Simulation summary

With SOGGA, we obtain for Sb_Sn in Sn2GeTe4 (space group P-1) (1 in every 10 substituted) a mean density of states in a window of roughly ±0.4 eV centred on EF of 0.397 states/eV per atom. With BLYP, we obtain for Te_In in In2Si2O7 (space group C2/m) (1 in every 10 substituted) (remark: doubtful: it includes the strain energy of another functional's geometry) a ΔE_sub of 3.91 eV. With PBEsol+DMFT, we obtain for alpha-NiMoO4 (space group C2/m) a maximum long-time d-shell magnetic moment in the paramagnetic phase of 1.832 μB and a largest instantaneous d-shell magnetic moment of 1.887 μB. Calculations on ordered HfS0.6SeTe0.4 (space group P3m1) with rev-vdW-DF2 yield a mean density of states in a window of roughly ±0.4 eV centred on EF of 0.229 states/eV per atom. With DFT-r2SCAN, we obtain for the In3CuRh2La3(10-10) surface (space group P-62m) (t_film = 13.0 Å) a surface energy γ of 1.05 J m⁻². With DFT-HSE06, we obtain for Sn_Nb in NbAgCs2Se4 (space group Fddd) (1 in every 4 substituted) a computed maximum gap around the Fermi energy of 2.396 eV, a computed HOMO-LUMO energy gap ΔEHL of 0.000 eV, a M_tot per cell of 1 μB and a maximum atom-resolved spin moment of 0.103 μB. With DD-RSH-CAM, we obtain for PbGeP2O8 (space group C2/c) a computed maximum gap around the Fermi energy of 7.709 eV and a computed HOMO-LUMO energy gap ΔEHL of 7.709 eV. Calculations on a neutral O interstitial in V6Ge2P (space group P31m) (27-atom cell) with AM05 yield a mean density of states in a window of roughly ±0.4 eV centred on EF of 0.783 states/eV per atom. With vdW-DF-cx, we obtain for a thin (010)-oriented layer of In2ZnPdPt2Hf3 (~13 Å thick ({10-10} of the parent hexagonal lattice)) a workfunction of 4.05 eV. With DFT-PBEsol, we obtain for V_Pt (q = 0) (site 1 of 2) in Pd2Pt3Ba8 (space group C2/m) (supercell size: 26 atoms, reference: pure elements) an energy of formation of 0.93 eV. Calculations on V_Pt (q = 0) in Ga3PdPt2Mg3 (space group P31m) (supercell size: 27 atoms) with DFT-r2SCAN yield an average outward displacement of the defect's nearest neighbors of 0.008 Å and a largest host-atom relaxation distance of 0.100 Å. With r²SCAN+rVV10, we obtain for the (10-10) surface of PbSe (space group P63/mmc) (10.9 Å film) a surface energy γ of 0.46 J m⁻². With DFT-HSE06, we obtain for the BeSiSb2(110) surface (space group I-42d) (t_film = 8.2 Å) a computed energy band gap of 0.58 eV. Calculations on O_i (q = 0) in Ti5Te (space group Cmmm) (supercell size: 36 atoms) with DFT-HSE06 yield a mean density of states in a window of roughly ±0.4 eV centred on EF of 0.738 states/eV per atom. With DFT-HSE06, we obtain for InCaCsBr6 (space group P312) a computed smallest valence-to-conduction band gap at the same k-point of 4.116 eV. Calculations on V_Ga (q = 0) (next to 3 As and 1 Sb) in Ga2In5As3Sb4 (space group Cm) (supercell size: 42 atoms, reference: pure elements) with DFT-r2SCAN (remark: doubtful) yield an energy of formation of 2.27 eV.